{"formula": "3C-SiC", "sg": "F-43m", "case": "B on C's site next to B on C's site, 3C polytype, charge -1, spin 1/2, about C2v symmetry, nucleus: C with 4 Si at 1.88 to 1.89 Å, 6.19 Å from the atom with the most spin, mean of 2 alike", "xc": "PBEsol on HSE06 geometries", "isotropic ¹³C hyperfine coupling a [MHz]": 1.52, "axial ¹³C hyperfine coupling b (A∥ = a + 2b) [MHz]": 1.46, "net spin on the atom (in its Voronoi cell) [electrons]": 0.013}
{"formula": "cubic diamond (C)", "case": "divacancy, charge -1, spin 1/2, about Cs symmetry, nucleus: C with 3 C at 1.50 Å, with the most spin, mean of 2 alike", "xc": "HSE06", "remark": "may be spin-contaminated", "isotropic ¹³C hyperfine coupling a [MHz]": 278, "axial ¹³C hyperfine coupling b (A∥ = a + 2b) [MHz]": 53.7, "net spin on the atom (in its Voronoi cell) [electrons]": 0.512, "net s spin on the atom (in its PAW sphere) [electrons]": 0.047, "net p spin on the atom (in its PAW sphere) [electrons]": 0.297}
{"formula": "monoclinic ZrO2", "sg": "P2_1/c, #14", "case": "substitutional Mg on the Zr site adjacent to substitutional C on the O site, charge +1, spin 1/2, on the O site with 3 Zr at a mean 2.09 Å, about C1 symmetry, nucleus: C with 2 O at 1.36 to 1.40 Å, 1 Mg at 2.10 Å and 1 Zr at 2.36 Å, part of the defect and with the most spin", "xc": "DD-PBE0 on HSE06 geometries", "remark": "this charge is never the stable one", "isotropic ¹³C hyperfine coupling a [MHz]": 68.0, "axial ¹³C hyperfine coupling b (A∥ = a + 2b) [MHz]": 61.4, "net spin on the atom (in its Voronoi cell) [electrons]": 0.530}
{"formula": "AlN", "case": "substitutional Y on the Al site adjacent to substitutional C on the N site, charge 0, spin 1/2, about C3v symmetry, nucleus: C with 3 Al at 1.94 Å and 1 Y at 2.22 Å, part of the defect and with the most spin", "xc": "DD-PBE0 on HSE06 geometries", "isotropic ¹³C hyperfine coupling a [MHz]": 44.4, "axial ¹³C hyperfine coupling b (A∥ = a + 2b) [MHz]": 62.4, "net spin on the atom (in its Voronoi cell) [electrons]": 0.697}